Calculated properties

Crystal  Space group  System  Functional  Volume [Å³ per atom]
Cd1 Hg1 Se2  P3m1  -  DFT-PBEsol  28.6
V6Cu2CO  P4/mmm  -  PET-OMAD-S (machine-learned potential)  11.6
Al4 As3 Sb1  Cm  ε_biax = +4.5% in the (010) plane  DFT (LDA)  25.4
ScLuF6  P2/m  -  SevenNet-l3i5 (machine-learned potential)  13.2